{"formula": "monoclinic SnZnO₂", "sg": "Pm", "xc": "HSE03", "calculated E_g^dir [eV]": 2.032}
{"formula": "rhombohedral ordered Ba₀.₇₅Sr₀.₂₅Mg₂", "sg": "R3m", "case": "neutral Mg interstitial, 48-atom cell", "xc": "WC", "density of states within about 0.4 eV of the Fermi energy [states/eV per atom]": 0.822}
{"formula": "tetragonal Mg₂CdZn₂Te₅", "sg": "I-4m2", "case": "(100) facet, 6.7 Å film", "xc": "hybrid DFT (HSE06)", "electron affinity (EA) [eV]": 3.31}
{"formula": "monoclinic MgBeSe₂", "sg": "Cm", "xc": "DFT-PBEsol", "remark": "doubtful", "reciprocal of the direction-averaged inverse hole effective mass [mₑ]": 0.466}
{"formula": "tetragonal Hf₅Fe₄Zn", "sg": "P4/mmm", "xc": "DFT (r2SCAN)", "remark": "doubtful", "density of states within about 0.2 eV of the Fermi energy [states/eV per atom]": 0.240}
{"formula": "rhombohedral MgRhF₆", "sg": "R-3", "xc": "DFT-PBEsol", "calculated largest E_g near the Fermi energy [eV]": 1.901, "calculated energy separation between the highest filled and lowest empty states [eV]": 0.000}
{"formula": "AlGa3N3P", "sg": "Pm", "xc": "DFT-PBEsol", "formation enthalpy [eV atom⁻¹]": -0.52}
{"formula": "rhombohedral GeSiC₃", "sg": "R-3m", "xc": "DFT (r2SCAN)", "cell parameter a [angstrom]": 3.067, "length of lattice vector c [angstrom]": 38.00}
{"formula": "monoclinic Sc₂Ga₂GeO₈", "sg": "C2/m", "case": "neutral Ge-on-Ga antisite defect, 26-atom cell", "xc": "hybrid DFT (HSE06)", "calculated largest E_g near the Fermi energy [eV]": 3.808, "calculated energy separation between the highest filled and lowest empty states [eV]": 0.000}
{"formula": "monoclinic ordered Rb₀.₅K₀.₅N₂", "sg": "C2/m", "case": "(010) facet, 4.4 Å film", "xc": "r2SCAN+SOC", "WF [eV]": 1.29}
{"formula": "Ni8Ge3Si", "sg": "Imm2", "case": "neutral Ni vacancy (site 2 of 5), 36-atom cell, from the pure elements", "xc": "OFR2", "remark": "doubtful: it includes the strain energy of another functional's geometry", "formation energy [eV]": 0.34}
{"formula": "trigonal Ga₃Al₃N₄As₂", "sg": "P3m1", "case": "Ge substitutional on Al (next to 3 N), 1 in 9", "xc": "r2SCAN+SOC", "density of states within about 0.4 eV of the Fermi energy [states/eV per atom]": 0.077}
{"formula": "orthorhombic ZrTeS₄", "sg": "Pmn2₁", "case": "Br substitutional on S (site 1 of 4), 1 in 16", "xc": "B3PW91", "remark": "doubtful: the moment doesn't fit the electron count, so bands are partly filled on this k-mesh", "calculated largest E_g near the Fermi energy [eV]": 1.030, "calculated energy separation between the highest filled and lowest empty states [eV]": 0.000, "M_tot per cell [μB]": 0.500, "largest single-site spin moment (m_max) [μB]": 0.163}
{"formula": "monoclinic Y₃Au₄Ga₂", "sg": "C2/m", "case": "(110) facet, 8.2 Å film", "xc": "DFT (r2SCAN)", "WF [eV]": 3.53}
{"formula": "scheelite-type RbO₄I", "case": "(001) facet, 9.7 Å film", "xc": "MVS", "IP [eV]": 8.26}
{"formula": "rhombohedral KTlCl₂", "sg": "R-3m", "case": "neutral K-site vacancy, 28-atom cell", "xc": "r2SCAN+rVV10", "M_tot per cell [μB]": 1, "largest single-site spin moment (m_max) [μB]": 0.072}